CH2CHO* → CHCHO* + H* on W(110) was studied in RPBE//rev-vdW-DF2 (remark: not checked against measurements), where its reaction energy with each species adsorbed separately equals -0.51 eV.
the reaction cyclo[C(CHCH)CHCHCHCHCH]* → cyclo[C(CHCH)CCHCHCHCH]* + H* on Ru(10-15) was studied in r2SCAN+rVV10//rev-vdW-DF2 (remark: not checked against measurements), where its reaction energy with each species adsorbed separately equals -0.23 eV.
Within r2SCAN+rVV10//rev-vdW-DF2, *CH2C(C)NCHC + *O → *CHC(C)NCHC + *OH on Ni(111) (remark: not checked against measurements) is found to have a reaction energy with each species adsorbed separately of 0.22 eV.
the reaction ScCp3* → Sc(cyclo[CCHCHCHCH])Cp2* + H* on Al/Sc-terminated Al3Sc(111) was studied in RPBE//rev-vdW-DF2 (remark: this method puts whole depositions too far uphill; the surface itself rearranges), where its reaction energy with each species adsorbed separately equals -0.02 eV.
Within optB88-vdW//rev-vdW-DF2, the elementary step SiHCH3* → CH3* + SiH* on Si-terminated RhSi(011) in the MnP structure (b < a < c setting) (remark: not checked against measurements) is found to have a reaction energy with each species adsorbed separately of 0.04 eV.
Within optB88-vdW//rev-vdW-DF2, the decomposition CH3CH(CH3)NC(CH3)NC(CH3)CH3* → CH3CH(CH3)NC(CH3)NC(CH2)CH3* + H* over Ni-terminated δ-Ni2Si(100), indexed with b < a < c (remark: not checked against measurements) is found to have a reaction energy with each species adsorbed separately of 0.00 eV.
H atom transfer from adsorbed SiHBr to the Si-terminated TaSi2(10-12) surface, leaving SiBr* was studied in RPBE//rev-vdW-DF2 (remark: not checked against measurements; the surface itself rearranges), where its reaction energy with each species adsorbed separately equals -0.23 eV.
the reaction CH3CCH* → CH3CC* + H* on N-terminated ε-TaN(10-11) was studied in rev-vdW-DF2 (remark: not checked against measurements), where its reaction energy with each species adsorbed separately equals -0.01 eV.
The etch step (*Si)2(*SiCl)SiCl + HCl(g) → (*Si)2SiCl2 + *SiHCl (HCl breaking the Si-Si dimer bond; doped with P; P in place of a subsurface Si, two bonds from the site) on Si(100)-(2×1), with one Cl on each dimer atom (1.18 nm² cell) was studied in rev-vdW-DF2//r2SCAN+rVV10 (remark: not checked against measurements; a state is metallic, and so sensitive to the k-mesh; for very heavy doping, and the dopant's effect is uncertain by about 0.1 eV), where its energy of reaction (infinitely separated reactants to product) equals -0.01 eV.
Within rev-vdW-DF2//r2SCAN+rVV10, the reaction O-H* + SnCl4 → O-SnCl3* + HCl on a-HfO2 slab with 6.7 surface OH per nm² (1.19 nm² cell) (remark: not checked against measurements; one patch of a glass that a learned potential made) is found to have a reaction energy with the products still adsorbed, referenced to the separated reactants of -0.41 eV, a reaction energy between isolated reactants and isolated products of -0.29 eV and a ΔE_des (gaseous product) of 0.12 eV.
IrH(PF3)2* → IrH(PF3)* + PF3* on Si-terminated IrSi(011) (b < a < c) was studied in optB88-vdW//rev-vdW-DF2 (remark: this method puts whole depositions too far uphill), where its reaction energy with each species adsorbed separately equals 0.02 eV.
Within rev-vdW-DF2, the reaction CH3CCH2* → CH2CCH2* + H* on Co(0001) (remark: not checked against measurements; the program warned about an electronic state) is found to have a reaction energy with each species adsorbed separately of 0.05 eV.
SiH4(ads) → SiH3(ads) + H(ads) on acetylacetonate-covered Rh(111) (1.9 ligands/nm²) (1.57 nm² cell, acac: acetylacetonate) was studied in r2SCAN+rVV10//rev-vdW-DF2 (remark: not checked against measurements; an adsorbed state may be short-lived; it may split as it lands; the slab's lower magnetic state isn't used), where its reaction energy with each species adsorbed separately equals -2.33 eV.
Within r2SCAN on r2SCAN+rVV10 geometries, the reaction Si-F + HBr → Si-Br + HF of one molecule with one Si-F bond in fluorinated silica glass (SiOF) at 7 at.% F (simulated as Si36F8O68) (at one 1.58 Å bond picked as typical, with the attacked Si bonded to F at 1.58, O at 1.60, O at 1.60 and O at 1.63 Å, and the leaving F to 1 Si) (remark: the same calculation in r2SCAN+rVV10 missed its lab check on reaction energies; the glass is a bond-switching model) is found to have an energy of reaction (referenced to the free gas and pristine glass, with the byproduct desorbed to the gas phase, negative when favorable) of 0.93 eV.
Within optB88-vdW//rev-vdW-DF2, the reaction Mo(CH3NCH2)(N(CH3)2)* → Mo(N(CH3)2)* + CH3NCH2* on Mo(111) (remark: this method puts whole depositions too far uphill) is found to have a reaction energy with each species adsorbed separately of -0.08 eV.
Within HSE06-D3(BJ)//r2SCAN+rVV10, the reaction N-H* + HfCpCl3 → N-Hf(C5H5)Cl2* + HCl (HfCpCl3 = trichloro(cyclopentadienyl)hafnium) on AlN(0001) with every outermost Al atom capped, 75% by NH2 and 25% by NH3 (1.00 nm² cell) (remark: not checked against measurements; the polar slab has an unscreened field) is found to have a reaction energy between isolated reactants and isolated products of -0.11 eV.